Task: estimate the PET-OMat-S (machine-learned potential) result for D022 VAl3.
Answer: mean atomic volume 14.7 A^3/atom